DFT results

Calculations on wurtz-kesterite ZnLi2GeSe4 (at 600 K) with r2SCAN yield a cubic forces at classical thermal displacements percent of harmonic of 30, a four phonon percent of heat carrying phonons scattering of 20 and a tunnelling percent of conductivity of 8.

With r²SCAN+U, we obtain for FeMg7Si4O16 (space group #2) (at 600 K) a cubic forces at classical thermal displacements percent of harmonic of 20, a four phonon percent of heat carrying phonons scattering of 9 and a tunnelling percent of conductivity of 21.

With r²SCAN+rVV10, we obtain for AlInMnTe4 (space group #82) (at 300 K) a cubic forces at classical thermal displacements percent of harmonic of 20, a four phonon percent of heat carrying phonons scattering of 12 and a tunnelling percent of conductivity of 1.

Calculations on NbCrSe4S (space group #11) (at 600 K) with r²SCAN+rVV10 yield a cubic forces at classical thermal displacements percent of harmonic of 24, a four phonon percent of heat carrying phonons scattering of 8 and a tunnelling percent of conductivity of 5.

With r2SCAN, we obtain for CuSm2RbS4 (space group #63) (at 300 K) a cubic forces at classical thermal displacements percent of harmonic of 21, a four phonon percent of heat carrying phonons scattering of 14 and a tunnelling percent of conductivity of 6.

Calculations on BaCuPO4F (space group #19) (at 300 K) with r2SCAN yield a cubic forces at classical thermal displacements percent of harmonic of 14, a four phonon percent of heat carrying phonons scattering of 10 and a tunnelling percent of conductivity of 20.

Calculations on Ba5Te4Se (space group #71) (at 600 K) with r²SCAN+rVV10 yield a cubic forces at classical thermal displacements percent of harmonic of 29, a four phonon percent of heat carrying phonons scattering of 24 and a tunnelling percent of conductivity of 13.

Calculations on Mg5CuO6 (space group #12) (at 300 K) with r2SCAN yield a cubic forces at classical thermal displacements percent of harmonic of 14 and a four phonon percent of heat carrying phonons scattering of 7.

Calculations on ZnIr2Te4 (space group Fd-3m) (at 600 K) with r²SCAN+rVV10 yield a cubic forces at classical thermal displacements percent of harmonic of 21, a four phonon percent of heat carrying phonons scattering of 8 and a tunnelling percent of conductivity of 3.

With r2SCAN, we obtain for AlSiO3 (space group #162) (at 600 K) a cubic forces at classical thermal displacements percent of harmonic of 17, a four phonon percent of heat carrying phonons scattering of 4 and a tunnelling percent of conductivity of 3.

With r2SCAN, we obtain for SnS2 (space group Fd-3m) (at 300 K) a cubic forces at classical thermal displacements percent of harmonic of 16, a four phonon percent of heat carrying phonons scattering of 4 and a tunnelling percent of conductivity of 5.

With r2SCAN, we obtain for Ga2Bi2BaO7 (space group #5) (at 600 K) a cubic forces at classical thermal displacements percent of harmonic of 25, a four phonon percent of heat carrying phonons scattering of 27 and a tunnelling percent of conductivity of 37.